{"formula": "HCOO* → CO₂* + H* on Rh(111) precovered with 6.0 CO/nm²", "case": "surface cell area 1.01 nm²", "xc": "harmonic transition-state theory on optB88-vdW//rev-vdW-DF2", "remark": "the same calculation in rev-vdW-DF2 missed its lab check on clean surfaces' barriers; the barrier may be too high, as the path starts above the reactants' lowest state", "log10 k_f(200 °C) in s⁻¹": 3.0, "log10 k_f(300 °C) in s⁻¹": 5.0, "log10 k_f(400 °C) in s⁻¹": 6.3, "log10 of the reverse rate constant in s⁻¹ at 300 °C, per site at unit coverages": 3.0}